Calculated properties

DD-PBE0 on HSE06 geometries run on h-BN (space group P63/mmc), Si on B's site next to a vacancy of N, at the measured lattice, charge +1, spin 1/2, about C2 symmetry, nucleus: B with 3 N at 1.44 to 1.47 Å, 2.45 Å from the atom with the most spin, mean of 2 alike finished: isotropic ¹¹B hyperfine coupling constant = 6.12 MHz, ¹¹B anisotropic hyperfine constant b (A∥ = a + 2b) = 0.96 MHz, CQ(¹¹B) = 3.66 MHz, Voronoi spin population of the atom = 0.006 electrons
TASK run on As_Ga near the interface of Al2O3-capped, cation-terminated In0.5Ga0.5As(001), 0.6 Å into the In0.5Ga0.5As from interface 1, the upper cation-terminated (001) face of In0.5Ga0.5As against Al2O3, at a site bonded to 2 As + 2 O (remark: one site in one model; a metastable level in HSE06; not converged with the cell's size; the same calculation in HSE06 missed its lab check) finished: energy of the +2/+1 transition level relative to the valence-band edge of In0.5Ga0.5As = 0.34 eV
rev-vdW-DF2 run on step in which adsorbed CHCHCHCHCC and adsorbed O react to give adsorbed CCHCHCHCC and adsorbed OH on Rh(100) finished: transition-state C–H bond length for the bond being broken = 1.39 angstrom, H-O bond length in the transition state (forming bond) = 1.19 angstrom, imaginary frequency of the transition state (magnitude, rigid slab) = 1273 1/cm, net adsorbate charge at the transition state from Bader analysis = -1.22 e, ZPE correction to Ea,fwd = -0.11 eV
r2SCAN + transition-state theory run on interstitial hydrogen in amorphous indium tantalum oxide (In:Ta = 5:1), mean over sites (remark: a learned potential made the glass; not checked against measurements; in r2SCAN it would probably ionise first at most sites) finished: log10 of the hop rate (s⁻¹) for the lowest-barrier H jump between metal atoms, charge state -1, 100 °C = 0.7, log10 of the hop rate (s⁻¹) for the lowest-barrier H jump between metal atoms, charge state -1, 250 °C = 4.3, log10 of the hop rate (s⁻¹) for the lowest-barrier H jump between metal atoms, charge state -1, 400 °C = 6.3
DD-PBE0 on HSE06 geometries run on monoclinic HfO2 (space group #14), complex formed by Y on the Hf site and C on the O site (Y_{Hf}–C_{O}), charge +2, spin 1/2, on the O site with 3 Hf at a mean 2.08 Å, about C1 symmetry, nucleus: Y with 6 O at 2.14 to 2.29 Å and 1 C at 2.66 Å, part of the defect, 2.66 Å from the atom with the most spin finished: Voronoi spin population of the atom = 0.000 electrons
rev-vdW-DF2 run on HCOOH* → COOH* + H* step on an Ru(0001) slab with 3.1 Me-amd per nm² already adsorbed, 1.59 nm² cell, Me-amd: N,N'-dimethylacetamidinate (remark: this method missed its lab check on clean surfaces' barriers) finished: intrinsic activation energy of the surface step, from the adsorbed reactant = 0.36 eV, activation energy of the reverse reaction from the separately adsorbed products = 1.23 eV
DFT (PBEsol) run on a 4-atom Pt cluster on β-Si3N4(10-10) with 4.5 NH2 and 4.5 NH per nm², unreacted with the surface (remark: the same calculation in r2SCAN+rVV10 missed its lab check; rests on an intact structure that is metastable against reacting with the surface; the flat form isn't level) finished: relative energy of the upright or heaped isomer with respect to the flat-lying isomer = -0.15 eV
hybrid DFT (HSE06) run on Ge, vanadium interstitial, at the measured lattice, charge +2, spin 3/2, about Td symmetry, nucleus: Ge with 4 Ge at 2.44 to 2.45 Å, 6.19 Å from the atom with the most spin, mean of 12 alike (remark: the isotropic part lacks core polarization) finished: a_iso(⁷³Ge) = -0.60 MHz, ⁷³Ge anisotropic hf coupling A_aniso (A∥ = A_iso + 2A_aniso) = -0.03 MHz
harmonic transition-state theory on rev-vdW-DF2 run on reaction Si2Cl6* → 2 SiCl3* on Si/Ti-terminated C54-TiSi2(131) (axes a < b < c) (remark: this method missed its lab check on barriers; the path may rise further; only an estimate, as no saddle converged) finished: log10(kf/s⁻¹) at 200 °C = 8.8, log10(kf/s⁻¹) at 300 °C = 9.5, log10(kf/s⁻¹) at 400 °C = 10.0, 300 °C reverse rate constant per site at unit coverages, log10(k/s⁻¹) = -17.4, log10 of the reactive sticking coefficient at 300 °C = 0.0
DFT (r2SCAN) run on Cd-doped GaAlAs2 (P-4m2, 1.4×10²¹ cm⁻³, 12.5% of Al sites substituted), ordered alloy, periodic array of neutral dopants, at the undoped r2SCAN lattice, no spin-orbit coupling (remark: not checked against measurements) finished: hole Fermi energy measured down from the top of the valence band = 0.236 eV, conduction band minimum relative to the Fermi level = 1.563 eV
PW6B95-D3(BJ)//ωB97X-D3(BJ) run on the gas-phase reaction Ru(C2H5)Cp(CO)2 + Si(CH3)(OSiH3)3 → Ru(C2H5)(CH3)(CO)2 + Si(OSiH3)3(cyclo[CHCHCHCHCH]), second reactant: a molecular model of a methyl; surface modeled: a low-k organosilicate (remark: not checked against measurements; another of the model's groups binds in the highest saddle, which may lie too low; part of the path wasn't followed, so the barrier may be higher) finished: 298 K activation enthalpy for the singlet channel measured from the separated-reactant asymptote = 252.5 kJ mol⁻¹
rev-vdW-DF2//r2SCAN+rVV10 run on α-cristobalite SiO2(101) with 4.9 single silanols per nm², reaction O-WF5* + AlMe3 → O-WMeF4* + AlMe2F (ligand swap with a co-reactant; following O-H* + WF6 → O-WF5* + HF; the grafted W is bonded to one O of the surface), 1.63 nm² cell (remark: not checked against measurements; a higher saddle may lie on the way; a lower path may exist) finished: barrier height referenced to the adsorbed state = 0.78 eV, TS energy vs. separated reactants = -0.10 eV, backward barrier from the adsorbed products = 0.32 eV
RPBE//rev-vdW-DF2 run on reaction Al(N(CH3)2)2(acac)* → Al(N(CH3)2)2* + acac* on Al/Cu-terminated η2-CuAl(001) (axes b < c < a), acac: acetylacetonate (remark: this method puts whole depositions too far uphill) finished: energy change of the surface reaction, each species adsorbed on its own = -0.27 eV
r2SCAN with HSE06 band edges run on InAl3As4 (space group P-43m), interstitial Cu, an ordered alloy, in the growth that favours it most, with chemical potentials relative to the elements of 0 eV for Cu (remark: a lower state may be missing; not checked against measurements) finished: defect formation energy at the valence band maximum (q = +1) = 0.28 eV, defect formation energy at the valence band maximum (q = 0) = 2.24 eV, defect formation energy at the valence band maximum (q = -1) = 4.24 eV, defect formation energy with EF halfway between the VBM and CBM = 1.35 eV
PBEsol on rescaled r2SCAN geometries run on TaSi2 (space group P6222), free-standing 1.07 nm diameter [2-1-10] nanowire, 30 atoms per repeat, as Ta10Si20 (remark: partly reconstructed from the ideal cut; functionals differ widely on its moments) finished: g(EF), electronic density of states per atom at the Fermi level = 0.665 states/(eV atom)
r2SCAN ΔSCF run on amorphous InGaZnO_x (In/Ga/Zn molar ratio 5/1/3), nearest metal to an H on metal at interstitial H (charge -1) (remark: not checked against measurements; a learned potential made the glass; without the cell's charged background, about 0.2 eV higher per unit of positive charge; some sites include a lasting rearrangement of the glass; most sites probably have a lower form) finished: ΔEB(Zn 2p) relative to the Zn average in the defect-free film (minimum of 11 Zn sites) = -0.30 eV, shift in Zn 2p core-electron binding energy (ΔCEBE) from the Zn average of the film without defects, maximum of 11 zinc sites = 0.18 eV, mean Zn 2p binding-energy shift of the 4 sites coordinated by 3 O and 1 H, referenced to the mean for Zn in the defect-free film = -0.02 eV, mean Zn 2p binding-energy shift of the 7 sites coordinated by 4 O and 1 H, referenced to the mean for Zn in the defect-free film = -0.05 eV
RPBE run on Au at the coincidence boundary between Mo (110) and TiN (001), one solute atom per 0.84 nm², matched at 12:10 surface cells, rotated by 26.2°, TiN strained by -1.9% and -4.1% (remark: the same calculation in r2SCAN missed its lab check; an idealized interface, with no sites tried inside the TiN; the fracture surfaces are metastable) finished: Rice-Wang strengthening energy per solute atom (positive = strengthening, negative = embrittling), solute remaining on the Mo surface = -1.27 eV
DFT-LDA run on polar orthorhombic (Pca21) Hf0.5Zr0.5O2 with Ge on 3.12% of the cation sites and Ce on 3.12% of the cation sites, stress-free, one quasi-random Hf15Zr15GeCeO64 cell finished: orientationally averaged static dielectric constant, clamped cell = 23.4, static dielectric constant along the long a axis at fixed strain = 20.3, ε22^S (static) = 25.5, static dielectric tensor component ε33 at fixed strain, with 3 along the polar axis c = 24.5
DFT (r2SCAN) run on amorphous In-Ga-Zn oxide (In:Ga:Zn = 2:1:3), O atom (bonded to 2 In and 1 Zn; 2.57 Å from the defect) at an O vacancy with one H 2.2 Å away (charge -1; as H on metal; the missing O was bonded to 1 Ga and 2 Zn; the metals nearest to the vacant site are In at 1.6 Å, In at 1.8 Å, Ga at 2.5 Å, Zn at 2.6 Å and Zn at 3.2 Å) (remark: such values missed their lab check; a learned potential made the glass; the structure isn't a minimum in HSE06; metals trap two of the electrons, and in HSE06 such forms are almost never as stable as charge +1; includes a lasting rearrangement of the glass) finished: C_Q(¹⁷O) = 5.82 MHz, asymmetry parameter η of the electric field gradient tensor = 0.41
hybrid DFT (HSE06) run on Mg1 O1, Hg on the Mg site (Hg_{Mg}), charge +2, spin 1, about Oh symmetry, nucleus: Hg with 6 O at 2.15 to 2.16 Å, part of the defect and with the most spin (remark: the isotropic part lacks core polarization) finished: principal ¹⁹⁹Hg hyperfine coupling smallest in magnitude = -1660 MHz, ¹⁹⁹Hg principal hyperfine constant A2 (middle in magnitude) = -1660 MHz, largest-magnitude principal value of the ¹⁹⁹Hg hyperfine tensor = -1660 MHz
ωB97X-D3(BJ) run on the product complex of the gas-phase protolysis Ni(CH2CHCH2)Cp + HN(CH3)2 → Ni(N(CH3)2)Cp + CH3CHCH2, singlet finished: r_Ni–C (bond cleaved in the reaction) = 2.03 angstrom, MBO of the Ni–C bond that breaks in the reaction = 1.17, r_H–N (bond cleaved in the reaction) = 2.47 angstrom, MBO of the H–N bond that breaks in the reaction = 0.00, Ni–N distance (bond formed in the reaction) = 1.87 angstrom, Mayer bond order (MBO) of the Ni–N bond created during the reaction = 0.79
ωB97M-V//r2SCAN+rVV10 run on otherwise H-covered 3C-SiC(001)-2×1, reaction SiH2(g) + CH3* → CH2(SiH3)* (insertion in a surface bond) at a surface Si atom, a neighbouring Si bears H, 1.52 nm² cell (remark: not checked against measurements) finished: barrier height referenced to the adsorbed state = 0.88 eV, backward reaction barrier = 3.14 eV
rev-vdW-DF2 run on decomposition of adsorbed Hf(NH)F3 to adsorbed HfF3 and adsorbed NH on Hf/N-terminated HfN(100) (remark: this method puts whole depositions too far uphill) finished: energy change of the surface reaction, each species adsorbed on its own = 1.93 eV
r2SCAN on r2SCAN+rVV10 geometries run on non-crystalline MgAl2O4, one Ne atom, at one cell's lowest site, centred 2.49 Å from the nearest atom of the undisturbed glass, closest contact Ne to Mg 2.50 Å (remark: not checked against measurements; a learned potential made the glass) finished: insertion energy (from the gas phase, negative when bound) = 0.15 eV